DFT results

Task: estimate the r2SCAN result for a Ga atom (neighbours O at 1.84, 1.90, 1.96, 2.00 and 2.07 Å; nearest metal Zn at 2.94 Å; 2.48 Å from the defect) at interstitial H (charge +1; as a hydroxyl; nearest metals Ga at 2.5 Å, Zn at 2.6 Å, Zn at 2.7 Å, In at 2.7 Å and Zn at 3.1 Å) in amorphous-phase InGaZnO4 (remark: such values missed their lab check; a learned potential made the glass).
Answer: ⁷¹Ga quadrupolar coupling constant C_Q -12.2 MHz and η_Q 0.60